Calculated properties

1. LuFeC2 (Amm2): DFT (r2SCAN) net magnetization 0.42 μB per atom